At the r²SCAN level, tetragonal F6 Mo1 V1 in P4/mmm, no. 123 shows a maximum local spin moment of 2.362 μB.
At the HSE06 level, a thin (100)-oriented layer of Fe4 Ni5 Pd4 (≈9-Å-thick layer, indices in the ordered crystal's lattice basis) shows a maximum local spin moment of 3.558 μB.
According to LDA, the (10-10) surface of K2AgNiBr6 in R-3 (4.2 Å film) has a maximum local spin moment of 1.429 μB.
According to HSE06, Se substituting for F (3-fold site) in KH4F5 in I41/a (1 in 20) (remark: doubtful: the result may have an error that comes from the set-up or the analysis) has a maximum local spin moment of 0.142 μB.